CsLi2Sb (100) (space group Pmmn), 19.1 Å film by r2SCAN → E_vac − E_VBM 3.44 eV